Calculated properties

NH2/NH-terminated amorphous Si3N4 (4.3 NH2/nm², 4.3 NH/nm²), reaction N-H* + MoO2Cl2 → N-MoO2Cl* + HCl at a full inhibitor layer of 1,2-ethanedithiol (bound by ethanedithiol + NH2* → C2H5S2* + NH3; 3.4 per nm²), less one molecule per cell,, 1.16 nm² cell by rev-vdW-DF2//r²SCAN+rVV10 (remark: not checked against measurements; an unconfirmed saddle; its edge-sharing tetrahedra may be unusually reactive; one patch of a glass that a learned potential made; the reference layer relaxed to a lower form; the slab has a lower form) → saddle-point energy relative to the isolated reactants 0.30 eV, activation barrier from the adsorbed state 0.98 eV
SiO2 in the amorphous state, reaction Si-O + HBr → Si-Br + H-O of one molecule with one Si-O bond, at one 1.6 Å bond picked as typical, with the attacked Si bonded to 4 O, and the leaving O to 2 Si at an angle of 165° to the bond by PBE0-D3(BJ) on r²SCAN+rVV10 geometries (remark: barely checked against measurements; a learned potential made the glass; probably about 0.2 eV too low, to judge by coupled cluster on molecules; the attacked bond doesn't fully break) → transition-state energy relative to the gas-phase molecule and pristine glass 1.74 eV, activation barrier ΔE‡ referenced to the molecule's most stable precursor state at the bond 2.20 eV
bare W(110), reaction [C6H5N]H* + Mo(NtBu)2(NMe2)2 → [C6H5N]Mo(NtBu)2(NMe2)* + HNMe2 (Mo(NtBu)2(NMe2)2 = bis(tert-butylimido)bis(dimethylamido)molybdenum) at a full inhibitor layer of aniline (bound by aniline → C6H6N* + ½ H2; 2.0 per nm²), 1.48 nm² cell by r²SCAN+rVV10 (remark: not checked against measurements; from a constrained structure, not a true saddle) → saddle-point energy relative to the isolated reactants -0.68 eV, activation barrier from the adsorbed state 0.47 eV